First-principles data

Within r2SCAN+rVV10, potassium tetraselenotungstate (Pnma, orthorhombic) is found to have a number of electrons in occupied 3p states per K atom of 6.0, an occupied K 3p band center relative to the valence band maximum of -13.47 eV, a number of electrons in occupied 5d states per W atom of 4.7, a number of electrons in occupied 4p states per Se atom of 4.6 and an occupied Se 4p band center relative to the valence band maximum of -2.05 eV. Ag3 As1 Se4 (Pmn2$_{1}$, orthorhombic) was studied in hybrid DFT (HSE06), where its calculated VBM–CBM gap equals 0.92 eV.